GeI₄Zn [Pm, monoclinic] | HSE06 | calculated least direct gap 3.20 eV
Br₂Cl₄Cs₂Pb [I4/mmm, tetragonal] | HSE06 | calculated least direct gap 1.76 eV
AgF₃Li [Pnma, orthorhombic] | r2SCAN | calculated least direct gap 0.73 eV
AgZnF5 [P-1] | r2SCAN | calculated least direct gap 1.06 eV
Br₂CsFSn [Cm, monoclinic] | HSE06 | calculated least direct gap 2.26 eV | density 4.01 g/cm³ | energy above competing phases 28 meV/atom
NaLiCu2O4 [Cm] | HSE06 | calculated least direct gap 2.32 eV
EuIF [P4/nmm] | r2SCAN | calculated least direct gap 1.49 eV
Ba2FeNbO6 [Fm-3m] | r2SCAN+U | calculated least direct gap 2.48 eV
CaGdAgF6 [P-6] | r2SCAN | calculated least direct gap 4.04 eV
AsBeNaO₄ [Cc, monoclinic] | HSE06 | calculated least direct gap 6.34 eV
F₆HfMg [P312, trigonal] | PBE0 | calculated least direct gap 10.80 eV | density 4.86 g/cm³ | energy above competing phases 40 meV/atom
VO (vanadium monoxide) [Pmmn, orthorhombic] | HSE06 | calculated least direct gap 3.59 eV | density 5.64 g/cm³; vs observed: VO (cubic, defect NaCl type, Fm-3m): density 5.76 g/cm³